4H-silicon carbide (P6_3mc, #186), Mo dopant on a C site (MoC), 4H polytype, hexagonal (h) C site, neutral, Mo relaxed off the site, like an interstitial beside a vacancy
functional: PBEsol (partly with r²SCAN force constants) + T-matrix
remark: not checked against measurements; from a small supercell, whose images affect the defect strongly
lowest resonant phonon-scattering frequency (sharp or broad, from the scattering phase shifts): 4.9 THz